Computed values

compound, space group, system, functional, remark, electron affinity (EA) [eV]
Br5 K2 Sb1 (100), C2, t_film = 11.8 Å, LDA, -, 4.0
Cs2 Ni1 Rh2 S4 (110), Fmmm, t_film = 10.1 Å, LDA, -, 3.6
Cd1 Hg1 Te2 (100), Pnma, t_film = 11.6 Å, LDA, -, 4.2
CsRbY2Se4, P-6m2, "(11-20) surface, 8.4 Å film", N12-SX, -, 1.5
InGaAsSb, Cm, "(010) surface, 6.5 Å film", HSE06, -, 4.4
F5 K2 Na1 O1 Ti1 (100), I4mm, t_film = 8.8 Å, r2SCAN, -, 3.0
CuZnAs, P63mc, "(11-20) surface, 4.1 Å film", PBEsol, -, 5.6
H1 Se2 V1, R3m, "two-dimensional (2D) nanosheet, layer count 2", rVV10, -, 4.6
SrWO4, Cmc21, "(110) surface, 7.5 Å film", PBEsol, -, 2.5
Ni1 O6 V2 (010), Amm2, t_film = 5.3 Å, PBEsol, -, 6.8
Sc1 Si1 Te3, P3̄1m, "two-dimensional (2D) nanosheet, layer count 2", rev-vdW-DF2, -, 5.0
Cl3 Rb1 Sn1 (010), Amm2, t_film = 11.4 Å, PBEsol, "doubtful: the cells may differ in a second way, such as a distortion that only some of them made, so their differences needn't come from the stated change", 3.1
Cu2 Hg1 In2 S5 (010), Cm, t_film = 7.9 Å, HSE06, -, 4.3
Re2 S1 Se3, P1̄, "two-dimensional (2D) nanosheet, layer count 3", MS0, -, 4.0
Bi1 O4 Sc1 (001), P2/c, t_film = 8.0 Å, HSE06, -, 5.8
Y2Se2Te, Immm, "(010) surface, 8.4 Å film", HSE12, -, 3.3
Cd3 Se1 Te4 Zn2 (112̄0), R3m, t_film = 4.4 Å, HSE06, -, 3.1
Sb2 Se1 Te2, P2/m, "two-dimensional (2D) nanosheet, layer count 3", SG4, -, 4.5
Al3 As5 In2 (010), Cm, t_film = 6.2 Å, HISS, -, 4.6
Bi1 O4 V1 (100), C2, t_film = 12.6 Å, PBEsol, -, 5.2
Ag2 Mg1 Si1 Te4 (100), I4̄2m, t_film = 12.6 Å, TASK, -, 4.4
Hg1 Se2 Te3 Zn4 (112̄0), R3m, t_film = 6.3 Å, r2SCAN, -, 3.7
Ge1 O4 Zr1 (010), P2₁/c, t_film = 9.3 Å, r2SCAN, -, 4.4
Ir1 O4 Rb4 (010), C2/m, t_film = 6.5 Å, PBEsol, doubtful: two programs disagree under PBEsol, 0.9
Cd2 S2 Te1 Zn1 (112̄0), P3m1, t_film = 4.1 Å, r2SCAN, -, 3.4
Mg1 Se4 Si1 Tl2 (100), I4̄2m, t_film = 7.9 Å, LAK, -, 4.7
As5 Ga1 In4 (100), I4̄, t_film = 9.5 Å, HISS, -, 3.7
Cd1 Cu2 In2 Se5 (010), Cm, t_film = 4.1 Å, N12, -, 3.7
Ba1 Cr1 O4 (001), Cmcm, t_film = 4.0 Å, HSE06, -, 3.2
Ra1 Te1 (110), Fm3̄m, t_film = 12.6 Å, N12-SX, -, 1.9
Re1 S1 Te1, P1̄, "two-dimensional (2D) nanosheet, layer count 1", HSEsol, -, 3.9
Cs1 Sb2 Tl1 Zn2 (112̄0), P3̄m1, t_film = 4.5 Å, r2SCAN, -, 2.8